{"formula": "isolated In adatom at the A-type step (square microfacet) of Ir(111)", "xc": "r²SCAN+rVV10", "shortest distance to an Ir atom at the bottom of the step [Å]": 2.79, "qB at the foot of the step [e]": 0.66, "Hirshfeld spin moment, absolute value, at the step's foot [Bohr magnetons]": 0.00}